compound & space group & case & functional & result \\
\hline
beta-W & - & substitutional Ti impurity (Ti_W) (14-fold site), doped with 3.12% titanium & HSE03 & D(E) averaged from about 0.4 eV below to about 0.4 eV above EF 0.360 states/eV per atom \\
ZrAuIn & No. 216 & Tl on the In site (Tl_In), on 1 of 8 sublattice sites & r2SCAN & unit-cell parameter a 6.474 Å; average distance from the dopant site to its 4 nearest neighbors 2.838 Å; volume change per atom 0.276 % \\